Simulation summary

## gas-phase reaction Zn(C2H5)(acac) → Zn(C2H5) + acac, acac: acetylacetonate
a collision-limit estimate on ωB97M-V//PBE0-D3(BJ) with Lindemann falloff results
remark: not checked against measurements
upper bound on the rate constant as log10(k/s⁻¹), 300 °C, 100 Pa N2: -16.5

## an O vacancy holding one H in amorphous In-Zn oxide (In:Zn = 1:1), Fermi level at the conduction band minimum, against ½O2 and ½H2
r2SCAN results
remark: a learned potential made the glass; not checked against measurements
standard deviation of the site-dependent formation energy for the charge state q = +1: 0.25 eV

## carbon-doped InP (F-43m) with a dopant concentration of 6.1×10²⁰ atoms/cm³ (3.12% of the phosphorus replaced), neutral dopant repeated periodically, cell clamped at the dopant-free r2SCAN+rVV10 lattice, SO coupling ignored
TASK on r²SCAN geometries results
remark: not checked against measurements
number of valence-band holes per acceptor: 1

## the reaction BOC(CF3)(CHC(CF3)(O))* → hfac* + B* on Ir(211), hfac: hexafluoroacetylacetonate
RPBE//rev-vdW-DF2 results
activation energy (Ea) relative to the adsorbed reactant state: 1.03 eV

## (010) 180° DW in polar Pca21-phase Hf0.5Zr0.5O2, with the tetragonal pattern kept and the polar layers in register, cations ordered in planes that alternate along c, at +2% biaxial strain across the polar axis
HSE06 on r²SCAN+rVV10 geometries results
remark: not checked against measurements
domain wall energy: 195.3 mJ/m²
barrier for the whole wall to move one step, with oxygen staying in its cation tetrahedron: 91.8 mJ/m²

## the aqueous cleavage of the Ge-H bond of GeH(GeH3)(OH)-H (a cluster model of germanium) by OH⁻, 3 further explicit waters, etchant at 1 mol/L, associative path
ωB97M-V/SMD//B3LYP-D4 results
remark: this method missed its lab check
ΔG of the product complex vs. separated reactants (25 °C): 1.5 kJ mol⁻¹

## (101)-oriented alpha-cristobalite SiO2 with 4.9 Q3 Si-OH surface sites per nm², band of the Si-O stretch of OH bonded to Si (mixed with the motion of the slab's own bonds; the higher in wavenumber of 2 such; one mode per cell) at the reacting site after the step O-H* + MoOCl4 → O-MoOCl3* + HCl, A_cell = 1.6 nm²
r²SCAN+rVV10 results
remark: such values missed their lab check in r2SCAN+rVV10; the product may have lower forms
harm. freq.: 974 cm⁻¹

## Ge(100) (2×1) reconstructed surface with every dimer atom capped by one H, PCl3 adsorbed, 1.28 nm² surface unit cell, gas-phase pressure of 10 Pa
transition-state theory on rev-vdW-DF2//r²SCAN+rVV10 results
remark: not checked against measurements
log10(equilibrium coverage) of the molecularly adsorbed species at 250 °C, as a fraction of sites and with reactions neglected: -10.2

## gas-phase DEA channel ZrCl(NH2)3 + e⁻ → ZrCl(NH2)2⁻ + NH2
PBE0-D3(BJ)//ωB97X-D3(BJ) results
remark: not checked against measurements
minimum energy thermochemically required for the reaction at 0 K: 3.78 eV

## otherwise H-terminated GaN(0001) with one Si atom substituted at the nearest equivalent top-layer site not bonded to the reaction site, reaction NH2* + H* → NH3(g) (recombinative desorption) at two neighbouring top atoms (Ga-NH2 and Ga-H), three out of four top-layer atoms carry H, 1.05 nm² simulation cell
r²SCAN+rVV10 results
remark: the surface rearranged as it relaxed
Bader charge of the reacting H atom at the transition state: 0.11 e
Bader charge of the reacting N atom at the transition state: -1.21 e

## HfO2 (polar orthorhombic Pca2₁) doped with Sr on 3.12% of the cation sublattice and charge-balanced by vacancies on 1.56% of O sites, ε_biax = +2%, (001) film, one Hf31SrO63 SQS, monodomain, axes: 1 long, 3 along P (P = 0 in fluorite)
LDA results
remark: not checked against measurements
effective thin-film piezoelectric coefficient d33,f (substrate-clamped, along the surface normal): -5.75 pm/V

## gadolinium-doped Al0.83Sc0.17N, rocksalt phase, doping level 8.33% of cation sites, zero external stress, random alloy modelled by one Al36Sc8Gd4N48 SQS
LDA results
remark: the same calculation in r2SCAN+rVV10 missed its lab check
ΔE vs. wurtzite (B4): 162.3 meV per formula unit